CaV2O4 (Fddd), (001) surface, ending in half a plane of Ca over 2 O, from the bulk band edges
functional: r2SCAN+U
ionization energy: 3.78 eV

Al4SiO8 (C2/m), (010) surface, ending in Al4SiO8 over Al4SiO8, from the bulk band edges
functional: r²SCAN
CBM depth below vacuum: 1.10 eV